- Sn₅Ge in Ccce, No. 68, temperature: 300: HSE06 BTE-predicted c-direction phonon thermal conductivity κph at 300 K in HSE06 8.58 W/m·K